Calculated properties

crystal	symmetry	method	formation enthalpy [eV/atom]	measured
TiIrO4	Cmmm	r2SCAN	-2.07	-
Ca2 Ni3 O8	C2/m, #12	r²SCAN+rVV10	-1.75	-
TiNiPt6	P4/mmm	r2SCAN	-0.53	-
C3 Nb1 Ti2	Pnma, #62	r2SCAN	-0.90	-
Heusler MgNi2In	-	r2SCAN	-0.18	-
Al1 Fe3 Li4 O8	R-3m, #166	r²SCAN+U	-2.19	-
As1 S1 Si1	Pnna, #52	vdW-DF3-opt2	-0.37	-
C1 Ga1 Hf3	Cmcm, #63	r2SCAN	-0.77	-
Cu4 Mg1 Y1	F-43m, #216	MS2	-0.22	-
Ag3 Sb2 Sr1	P-3m1, #164	r2SCAN	-0.36	-
monoclinic Ga2O3	-	HSE06	-1.96	formation enthalpy -1089.1 kJ/mol (β, monoclinic)
V2PdC	P63/mmc	r2SCAN	-0.48	-